BaNSn in No. 131 by r2SCAN => E_form -0.3 eV per atom
A15 Nb3Ga in Pm-3n by HSE06 => E_form -0.3 eV per atom
BeCd₃SeTe₃ in No. 160 by HSE06 => E_form -0.6 eV per atom
Cu2Ga2Te3S in C2 by r2SCAN => E_form -0.4 eV per atom
VMnSi2 in F-43m by MACE-MPA-0 (machine-learned potential) => E_form -0.1 eV per atom
Ga₅Si in No. 189 by rev-vdW-DF2 => E_form 0.2 eV per atom
HgMg₃Se₈Zn₄ in No. 156 by PBEsol => E_form -0.8 eV per atom
Ca2CdSe3 in Immm by LDA => E_form -1.3 eV per atom
Cd₂MgSe₄Zn in No. 111 by LDA (remark: doubtful: it includes the strain energy of another functional's geometry) => E_form -0.7 eV per atom
ordered Sn₀.₅Ge₀.₂Si₀.₃ in No. 160 by MS1 (remark: doubtful: it includes the strain energy of another functional's geometry) => E_form 0.2 eV per atom
PdRhIn2 in Fm-3m by HSE06 (remark: doubtful: it includes the strain energy of another functional's geometry) => E_form -0.7 eV per atom
Be₃HgS₃Se in No. 156 by r2SCAN => E_form -0.8 eV per atom
AgAlTe2 in Pmn21 by PBEsol => E_form -0.2 eV per atom
Sr2ScNbO6 in C2/m by r2SCAN => E_form -3.4 eV per atom
Cu2ZnSiSeSTe2 in Cm by SCAN (remark: doubtful: it includes the strain energy of another functional's geometry) => E_form -0.3 eV per atom
Sr2Mo4Si3GeC2 in I4mm by BEEF-vdW => E_form -0.3 eV per atom
AgAlPdPt in No. 99 by r2SCAN => E_form -0.7 eV per atom
In₃Sn₂ in No. 164 by HSE06 => E_form 0.1 eV per atom
Pd₄Si in No. 65 by PBEsol => E_form -0.5 eV per atom
Rh₃YZr₂ in No. 123 by PBEsol => E_form -0.8 eV per atom
AlNi₂Y₂ in No. 71 by HSE06 => E_form -0.6 eV per atom
Cu₄IrTi in No. 216 by PET-MAD-S 1.6 (machine-learned potential) => E_form -0.2 eV per atom
AlIn₂N₄Sc in No. 166 by PBEsol => E_form -0.7 eV per atom
CNTaTi in No. 157 by LDA (remark: doubtful: it includes the strain energy of another functional's geometry) => E_form -0.9 eV per atom